Calculated properties

| Crystal | Symmetry | System | Functional | Remark | Energy of substitution [eV] |
|---|---|---|---|---|---|
| monoclinic AsB5P2Sb2 | C2, #5 | Bi-for-Sb substitution, 1/8 substitution | HSE06 hybrid DFT | doubtful: the cell isn't fully relaxed | 1.13 |
| rhombohedral SSbTi2 | R3m, #160 | As-for-Sb substitution, 1/16 substitution | r²SCAN+SOC | - | -0.63 |
| orthorhombic Hg4SSe3 | Pmm2, #25 | P-for-Se substitution (site 1 of 2), 1/12 substitution | r2SCAN meta-GGA | - | 1.26 |
| monoclinic CoFe3 | C2/m, #12 | Zn-for-Fe substitution (site 2 of 3), 1/24 substitution | DFT (PBEsol) | - | 0.18 |
| Sn2GeSi2 | P-1 | Bi substituting for Sn (next to 1 Ge, 2 Si and 1 Sn), 1 in 12 | DFT (PBEsol) | - | 0.85 |
| CdO | Fm-3m | Bi substituting for Cd, 1 in 16 | HSE06 hybrid DFT | - | 1.11 |
| orthorhombic Fe3NiTi4 | Pmmm, #47 | Ta-for-Ti substitution (next to 8 Fe), 1/16 substitution | DFT-LDA | doubtful: it includes the strain energy of another functional's geometry | 0.55 |
| Mg2CdZn2O5 | I-4m2 | Au substituting for Mg, 1 in 10 | r²SCAN+D3(BJ) | doubtful: it includes the strain energy of another functional's geometry | 7.11 |
| Zn7S4Se3 | Cm | Cd substituting for Zn (site 4 of 7), 1 in 14 | rev-vdW-DF2 | doubtful: it includes the strain energy of another functional's geometry | 0.50 |
| Ag2GeTe3 | Cc | Si substituting for Ge, 1 in 6 | DFT (PBEsol) | - | -0.02 |
| rhombohedral AuCu5Sn6 | R-3, #148 | As-for-Sn substitution, 1/12 substitution | N12 | doubtful: it includes the strain energy of another functional's geometry | 0.41 |
| rhombohedral Al8CaSr3 | R3m, #160 | Ba-for-Sr substitution (next to 12 Al, 3 Ca and 1 Sr), 1/12 substitution | DFT (PBEsol) | doubtful | 0.19 |
| orthorhombic MgN2Si | Pna21, #33 | Sb-for-Mg substitution, 1/8 substitution | PET-OMat-S (machine-learned potential) | - | 5.82 |
| orthorhombic LaNiO4Sr | Cmcm, #63 | Zr-for-La substitution, 1/4 substitution | HSE06 hybrid DFT | doubtful: the cell isn't fully relaxed | -3.49 |
| rhombohedral AlLu2O6Sc | R3, #146 | Pb-for-Sc substitution, 1/4 substitution | r²SCAN+rVV10 | - | 8.05 |
| monoclinic AsGe2Hg2P3 | C2, #5 | S-for-P substitution (site 2 of 2), 1/12 substitution | r2SCAN meta-GGA | doubtful | 0.07 |